Calculations on an interstitial Fe atom (Fe(i)) in zinc-blende boron nitride with r2SCAN (remark: a lower state may be missing) yield a local moment on the Fe atom (charge -1, in its PAW sphere) of 0.94 μB.
Calculations on Fe on Al's site in YAl3N4 (Cm) (an ordered alloy, on the 2a site with 4 N neighbours at a mean 1.96 Å) with r2SCAN yield a local moment on the Fe atom (charge +2, in its PAW sphere) of 2.58 μB, a local moment on the Fe atom (charge +1, in its PAW sphere) of 3.31 μB, a local moment on the Fe atom (charge 0, in its PAW sphere) of 3.83 μB and a local moment on the Fe atom (charge -1, in its PAW sphere) of 3.40 μB.
With r2SCAN, we obtain for Fe at the Al position (Fe(Al)) in rhombohedral aluminium fluoride a local moment on the Fe atom (charge 0, in its PAW sphere) of 4.31 μB and a local moment on the Fe atom (charge -1, in its PAW sphere) of 3.72 μB.
Calculations on Fe at the Si position (Fe(Si)) in alpha-quartz silica (P3_221) with r2SCAN yield a local moment on the Fe atom (charge -1, in its PAW sphere) of 4.08 μB and a local moment on the Fe atom (charge -2, in its PAW sphere) of 3.60 μB.